When monoclinic Y<sub>4</sub>Te<sub>3</sub>S<sub>4</sub> [C2/m, No. 12] (shear strain of +1.2% between the [100] and [010] directions) is calculated with BLYP, the theoretical lowest direct bandgap is 1.504 eV.

We ran rSCAN on bcc sulfur hexafluoride [Im-3m, No. 229] and found that its theoretical band-gap energy is 7.42 eV.

When Ba2MgS3 [Immm] is calculated with r2SCAN, the minimum optical phonon frequency ω<sub>min</sub> at the Γ point (imaginary modes negative) is -160.9 cm^-1, the average ε<sub>∞</sub> is 4.779 and the long-wavelength refractive index n<sub>∞</sub> averaged over polarisation directions is 2.186.

When LaGeAl3 [I4mm] is calculated with r2SCAN, the volume per atom is 20.7 Å³ per atom.

When rhombohedral Sc<sub>2</sub>In<sub>2</sub>AlN<sub>5</sub> [R3m, No. 160] (at 8 GPa) is calculated with HSE06, the theoretical band-gap energy is 2.99 eV.

When orthorhombic Y<sub>3</sub>Zn<sub>2</sub> [Cmmm, No. 65] is calculated with SOGGA, the electronic density of states near the Fermi level (within about 0.2 eV) is 1.353 states/eV per atom.

We ran PBEsol on monoclinic AlGa<sub>3</sub>Se<sub>4</sub>Te<sub>2</sub> [Cm, No. 8] and found that its volume per atom is 26.8 Å³ per atom.

We ran r2SCAN on orthorhombic B<sub>2</sub>NAs [Pmn2<sub>1</sub>, No. 31] and found that its volume per atom is 9.5 Å³ per atom.